Q: What does SCAN give for Al3InN3As (R3m, no. 160) (+0.75% isotropic strain within the (0001) plane)?
A: The calculated Eg is 0.0 eV.

Task: estimate the HSE result for Pt2CaSrGe2Si4 (Amm2, no. 38).
Answer: calculated Eg 0.0 eV

Q: What does HSE give for Al3GaInN5 (R3m, no. 160)?
A: The calculated Eg is 2.3 eV.

Task: estimate the BLYP result for AgSbSn2 (P4/mmm, no. 123).
Answer: calculated Eg 0.0 eV

Q: What does HSE give for HgCd2MgSe4 (I-42m, no. 121) (+1.2% isotropic strain within the (001) plane)?
A: The calculated Eg is 1.5 eV.

Q: What does r2SCAN+SOC give for Ga3AlAg6Ba2 (P-6m2, no. 187)?
A: The calculated Eg is 0.0 eV.

Task: estimate the HISS result for Rb2VF4 (I4/mmm).
Answer: calculated Eg 4.4 eV

Task: estimate the revPBE0 result for aluminium antimonide (-1% [111] uniaxial strain).
Answer: calculated Eg 2.4 eV
When unstrained AlSb (F-43m) is measured, the band gap is 1.62 eV (300 K).